1. VTaC2 in P4/mmm, No. 123, (110)-oriented surface, film 10.9 angstroms in thickness: SevenNet-0 (machine-learned potential) γ_surf 1.37 J/m2
2. GaAlO3 in R-3, No. 148, (0001)-oriented surface, film 17.9 angstroms in thickness: WC (remark: doubtful: it includes the strain energy of another functional's geometry) γ_surf 1.17 J/m2
3. L12 Ag3Au, (111)-oriented surface, film 4.7 angstroms in thickness: SevenNet-l3i5 (machine-learned potential) γ_surf 0.76 J/m2
4. LuLa in P-6m2, (11-20) surface, 7.1 Å film: PET-OMat-S (machine-learned potential) γ_surf 0.77 J/m2
5. cubic niobium carbide, (001)-oriented surface, film 6.7 angstroms in thickness: GGA-PBE γ_surf 1.43 J/m2 [experimental value: NbC (Fm-3m): mean surface energy 2.35 J/m²]
6. ZrO2 in P42/nmc, (100) surface, 9.1 Å film: GGA-PBE γ_surf 1.32 J/m2 [experimental value: ZrO2 (tetragonal, P42/nmc): mean surface energy 0.9 J/m² (powder, nanostructure, surface enthalpy, nanocrystalline, area from XRD crystallite size, oxide melt solution calorimetry)]
7. NbMo in Cmmm, No. 65, (100)-oriented surface, film 12.9 angstroms in thickness: WC (remark: doubtful: it includes the strain energy of another functional's geometry) γ_surf 3.32 J/m2
8. CuAu-type MgIn, (110)-oriented surface, film 4.6 angstroms in thickness: PET-MAD-S 1.6 (machine-learned potential) γ_surf 0.62 J/m2
9. Ni2AlAs in Pmc2_1, No. 26, (010)-oriented surface, film 17.0 angstroms in thickness: GGA-PBE γ_surf 1.02 J/m2
10. Bi2Sb2S3Te3 in Cm, (010) surface, 6.2 Å film: GGA-PBE (remark: doubtful: it includes the strain energy of another functional's geometry) γ_surf 0.37 J/m2
11. Nb2WMo in Cmm2, (010) surface, 9.2 Å film: GGA-PBEsol (remark: doubtful: it includes the strain energy of another functional's geometry) γ_surf 3.00 J/m2
12. Cu2O in Pn-3m, (111) surface, 9.7 Å film: LDA (remark: doubtful: it includes the strain energy of another functional's geometry) γ_surf 1.11 J/m2
13. manganese in P4_132, No. 213, (001)-oriented surface, film 5.9 angstroms in thickness: GGA-PBE (remark: doubtful: it includes the strain energy of another functional's geometry) γ_surf 3.26 J/m2
14. Co2GeSi in P2_1, No. 4, (001)-oriented surface, film 9.0 angstroms in thickness: MACE-MPA-0 (machine-learned potential) γ_surf 1.73 J/m2
15. orthorhombic palladium monogermanide, (010)-oriented surface, film 7.1 angstroms in thickness: GGA-PBE (remark: doubtful: it includes the strain energy of another functional's geometry) γ_surf 1.10 J/m2
16. CoNiCu in P3m1, No. 156, (11-20)-oriented surface, film 6.2 angstroms in thickness: PET-OMat-S (machine-learned potential) γ_surf 2.18 J/m2
17. orthorhombic perovskite barium zirconium sulfide, (001)-oriented surface, film 13.9 angstroms in thickness: SevenNet-0 (machine-learned potential) γ_surf 0.43 J/m2
18. RuFe2 in Fmmm, No. 69, (100)-oriented surface, film 5.7 angstroms in thickness: GGA-PBEsol (remark: doubtful: it includes the strain energy of another functional's geometry) γ_surf 3.06 J/m2
19. NiMoP2 in P6_3/mmc, No. 194, (10-10)-oriented surface, film 14.5 angstroms in thickness: GGA-PBE γ_surf 1.62 J/m2
20. TaNb3N4 in Imm2, No. 44, (100)-oriented surface, film 7.4 angstroms in thickness: GGA-PBE (remark: doubtful: it includes the strain energy of another functional's geometry) γ_surf 2.59 J/m2
21. Ca2PtZn in Amm2, No. 38, (010)-oriented surface, film 8.4 angstroms in thickness: GGA-PBE γ_surf 0.69 J/m2
22. CaCd3 in Pm-3m, No. 221, (111)-oriented surface, film 13.2 angstroms in thickness: GGA-PBE (remark: doubtful: it includes the strain energy of another functional's geometry) γ_surf 0.45 J/m2
23. TaMnSi4 in C2/m, (100) surface, 15.6 Å film: GGA-PBE γ_surf 1.49 J/m2
24. B4 zinc oxide, (10-10)-oriented surface, film 8.4 angstroms in thickness: PW91 (remark: doubtful: it includes the strain energy of another functional's geometry) γ_surf 0.93 J/m2
25. Pd2SiGe in Pmc2_1, No. 26, (010)-oriented surface, film 6.2 angstroms in thickness: GGA-PBEsol γ_surf 1.71 J/m2
26. CaAl2Ge2 in P-3m1, No. 164, (11-20)-oriented surface, film 8.4 angstroms in thickness: revPBE+D3(BJ) (remark: doubtful: it includes the strain energy of another functional's geometry) γ_surf 1.15 J/m2
27. rutile molybdenum dioxide, (100)-oriented surface, film 11.7 angstroms in thickness: GGA-PBE γ_surf 1.17 J/m2
28. Si2CGe in Cm, (010) surface, 5.2 Å film: GGA-PBE γ_surf 1.11 J/m2
29. MgZnSSe in P3m1, No. 156, (11-20)-oriented surface, film 6.0 angstroms in thickness: GGA-PBEsol γ_surf 0.42 J/m2
30. IGZO in R3m, No. 160, (11-20)-oriented surface, film 5.0 angstroms in thickness: GGA-PBEsol γ_surf 1.23 J/m2
31. LiBaBi in P-62m, No. 189, (10-10)-oriented surface, film 21.8 angstroms in thickness: GGA-PBEsol (remark: doubtful: it includes the strain energy of another functional's geometry) γ_surf 0.59 J/m2
32. ScTaPt2 in Amm2, (010) surface, 8.7 Å film: GGA-PBE (remark: doubtful: it includes the strain energy of another functional's geometry) γ_surf 1.61 J/m2